{"compound": "YNbSe4", "space_group": "C2/c", "system": "+0.75% biaxial strain in the (100) plane", "method": "MACE-MPA-0 (machine-learned potential)", "volume [Å³ per atom]": 25.4}
{"compound": "SrVAsO6", "space_group": "P312, No. 149", "system": "in the unit cell of BaVAsO6", "method": "LC-ωPBE", "calculated band gap [eV]": 8.52}
{"compound": "Sr2Mn4Si3Ge", "space_group": "Amm2, No. 38", "system": "pressure: 4 GPa", "method": "HSE", "density of states within about 0.2 eV of the Fermi level [states/eV per atom]": 0.391, "spin polarisation near the Fermi level [%]": 3.66, "largest spin moment on one atom [μB]": 3.553}
{"compound": "PbZn3S3Te", "space_group": "R3m, No. 160", "method": "GGA-PBEsol", "volume [Å³ per atom]": 23.6}
{"compound": "C12H12N2S2", "space_group": "P-1, No. 2", "system": "pressure: 3 GPa", "method": "HSE06+D3", "density [g/cm³]": 1.659, "mean distance to the nearest neighbour [Å]": 1.186, "mean distance from the S site to its first shell of neighbours [Å]": 1.744}
{"compound": "CoGaAl2", "space_group": "Cmcm, No. 63", "method": "r²SCAN", "formation energy [eV per atom]": -0.23}
{"compound": "NaYIn2I6", "space_group": "R3", "method": "HSE", "formation energy [eV per atom]": -1.20}
{"compound": "C12H8O4S4", "space_group": "C2221, No. 20", "method": "DFT-LDA", "calculated band gap [eV]": 1.34}